Simulation summary

SG4 predicts that Mg2AlGa3O8 (R-3m) has a mean atomic volume of 10.2 A^3/atom. HSE predicts that SrCaCl4 (Cmmm) has a mean atomic volume of 31.3 A^3/atom. HSE gives Sr3Fe2SnO9 (P-3m1) a mean atomic volume of 12.0 A^3/atom. GGA-PBEsol gives InAu2Sb (Pmmn) a mean atomic volume of 22.4 A^3/atom.